rev-vdW-DF2//r²SCAN+rVV10 predicts that the reaction Hf(NEtMe)4 → Hf(NEtMe)3* + NEtMe* (Hf(NEtMe)4 = tetrakis(ethylmethylamido)hafnium) on amorphous HfO2 film surface with an areal OH density of 6.7/nm² (lateral cell area: 1.19 nm²) (remark: r2SCAN+rVV10 missed its lab check on barriers; crowded by its periodic images; includes a rearrangement of the surface; one patch of a glass that a learned potential made) has an activation barrier (from the adsorbed state) of 1.41 eV.